With PBEsol on HSE06 geometries, we obtain for the N<sub>O</sub>-V<sub>O</sub> complex in ferroelectric orthorhombic HfO<sub>2</sub> (charge 0, spin 1/2, on the O site with 3 Hf at a mean 2.10 Å and the O site with 4 Hf at a mean 2.18 Å, about C1 symmetry, nucleus: Hf with 6 O at 2.10 to 2.21 Å, with the most spin) (remark: the electron may be partly the host's own) an integrated spin magnetization in the atom's Voronoi volume of 0.264 electrons.
With r²SCAN with semicore states, we obtain for an O atom (bonded to 4 In at 2.11 to 2.38 Å) in amorphous mixed oxide of indium, gallium and zinc in the atomic proportions 5:1:3 (defect-free, quenched sample 2) (remark: such values missed their lab check; a learned potential made the glass) a C_Q (e²qQ/h) of ¹⁷O of 3.04 MHz.
With RPBE//rev-vdW-DF2, we obtain for *NH<sub>2</sub> + *O → *NH + *OH on W(110) (remark: not checked against measurements) a reaction energy for separately adsorbed reactants and products of 0.40 eV.
Calculations on Ru(0001) with adsorbed CF<sub>2</sub> and no other surface species or termination layer (coverage 0.99 per nm², intact) with RPA@PBEsol//r²SCAN+rVV10 (remark: not checked against measurements) yield an adsorption energy (negative if bound) of -2.13 eV.
With HSE06-D3(BJ)//r²SCAN+rVV10, we obtain for the reaction H* + H* → H2(g) (recombinative desorption) at facing atoms of two dimer rows (Si-H and Si-H) on Si(001)-(2×1)-H surface (2.36 nm² cell) (remark: not checked against measurements) a reaction energy ΔE<sub>r</sub> to the isolated products of 2.36 eV, a ΔE<sub>rxn</sub> (adsorbed products, before desorption) of 2.29 eV and an E<sub>des</sub> (product) of 0.07 eV.
With DFT-r2SCAN, we obtain for the O<sub>Ge</sub> defect in zinc-blende GeSi (ordered model, neutral, O relaxed off the site, like an interstitial beside a vacancy) an oxygen–silicon separation (2 closest Si atoms neighbouring O or its initial position) of 1.68 angstrom, a longitudinal force constant between O and each of the 2 nearest Si atoms neighboring it or its starting site of 16.1 eV/Å², an O–Si distance (3rd to 4th nearest Si among the neighbors of O and of its initial site) of 3.08 angstrom and an O–Si bond-stretching force constant (3rd to 4th closest Si atoms among the neighbours of O and of its original site) of 0.3 eV/Å².
With transition-state theory with Eckart tunneling on r²SCAN-D4//ωB97X-D3(BJ), we obtain for the gas-phase reaction MoO<sub>2</sub>Cl<sub>2</sub> + CH<sub>3</sub>OH → MoO<sub>2</sub>(CH<sub>3</sub>O)Cl + HCl (remark: the same calculation in ωB97M-V missed its lab check on rates) a log10 of the bimolecular rate constant in cm³/(molecule·s) at 100 °C (high-pressure limit) of -16.8, a log10 of the bimolecular rate constant in cm³/(molecule·s) at 200 °C (high-pressure limit) of -16.2, a log10 of the bimolecular rate constant in cm³/(molecule·s) at 300 °C (high-pressure limit) of -15.9 and a log10 of the bimolecular rate constant in cm³/(molecule·s) at 400 °C (high-pressure limit) of -15.6.
With DFT-r2SCAN, we obtain for the 10 non-hydroxyl O atoms (those within 4 Å of the defect) at interstitial H (charge +1; as a hydroxyl; nearest metals Zn at 2.4 Å, Zn at 2.5 Å, Zn at 2.6 Å, In at 2.8 Å and In at 3.6 Å) in amorphous mixed oxide of indium, gallium and zinc in the atomic proportions 4:2:3 (remark: not checked against measurements; a learned potential made the glass; includes a lasting rearrangement of the glass; without the cell's charged background, about 0.2 eV higher per unit of positive charge) a mean O 1s ΔBE (initial state, same atoms, defective minus defect-free) of -0.10 eV.